First-principles data

Within rVV10, a neutral S vacancy in SnPt2SSe5 (P3m1) (36-atom cell) is found to have a density of states within about 0.4 eV of the Fermi level of 0.278 states/eV per atom.

NiAs-type ScTe was studied in OFR2, where its density of states within about 0.4 eV of the Fermi level equals 0.794 states/eV per atom.

Within HSE12s, a neutral native nickel interstitial (Ni_i) in trigonal Pt2Ni2Cu2Al9 (P3m1, No. 156) (45-atom supercell) is found to have a density of states within about 0.4 eV of the Fermi level of 0.171 states/eV per atom.

Within r²SCAN, silicon at the gallium position (SiGa) (site 2 of 3) in orthorhombic MgLa2Zn3Ga4 (C222, No. 21) (1/12 substitution) is found to have a density of states within about 0.4 eV of the Fermi level of 0.303 states/eV per atom.